Computed values

Within r2SCAN meta-GGA, Ir1 Ru1 Zn1 (#107) is found to have a reflectance (450 nm) of 61 %, a reflectance (550 nm) of 61 %, a reflectance (633 nm) of 62 % and a reflectance (650 nm) of 62 %. Al1 Ba2 Pd2 (#43) was studied in r2SCAN meta-GGA, where its reflectance (450 nm) equals 42 %, its reflectance (550 nm) equals 46 %, its reflectance (633 nm) equals 54 % and its reflectance (650 nm) equals 55 %. Fe15 Mn1 (#221) was studied in r2SCAN meta-GGA, where its reflectance (450 nm) equals 52 %, its reflectance (550 nm) equals 55 %, its reflectance (633 nm) equals 60 % and its reflectance (650 nm) equals 61 %. Nd2 Re3 Si5 (#128) was studied in r2SCAN meta-GGA, where its reflectance (450 nm) equals 42 %, its reflectance (550 nm) equals 43 %, its reflectance (633 nm) equals 44 % and its reflectance (650 nm) equals 45 %. Within r²SCAN+rVV10, Cl6 Sn2 Tl1 (#12) is found to have a reflectance (450 nm) of 10 %, a reflectance (550 nm) of 31 %, a reflectance (633 nm) of 36 % and a reflectance (650 nm) of 36 %. Cu5Au (P4/mmm) was studied in r2SCAN meta-GGA, where its reflectance (450 nm) equals 59 %, its reflectance (550 nm) equals 66 %, its reflectance (633 nm) equals 70 % and its reflectance (650 nm) equals 72 %. Within r2SCAN meta-GGA, N1 Ni3 Pt1 (#221) is found to have a reflectance (450 nm) of 42 %, a reflectance (550 nm) of 49 %, a reflectance (633 nm) of 56 % and a reflectance (650 nm) of 57 %. Within r2SCAN meta-GGA, YbCoIn5 (P4/mmm) is found to have a reflectance (450 nm) of 64 %, a reflectance (550 nm) of 67 %, a reflectance (633 nm) of 66 % and a reflectance (650 nm) of 66 %. Fe2 O9 Rh1 Sr3 (#123) was studied in r²SCAN+U, where its reflectance (450 nm) equals 23 %, its reflectance (550 nm) equals 26 %, its reflectance (633 nm) equals 36 % and its reflectance (650 nm) equals 35 %. Within r²SCAN+rVV10, Ag2 Br5 Se1 (#63) is found to have a reflectance (450 nm) of 31 %, a reflectance (550 nm) of 27 %, a reflectance (633 nm) of 34 % and a reflectance (650 nm) of 35 %. Within r2SCAN meta-GGA, YZr2Zn3 (P4/mmm) is found to have a reflectance (450 nm) of 50 %, a reflectance (550 nm) of 55 %, a reflectance (633 nm) of 52 % and a reflectance (650 nm) of 52 %. Within r²SCAN+rVV10, Bi2 La4 N2 Sb1 (#12) is found to have a reflectance (450 nm) of 36 %, a reflectance (550 nm) of 43 %, a reflectance (633 nm) of 42 % and a reflectance (650 nm) of 42 %.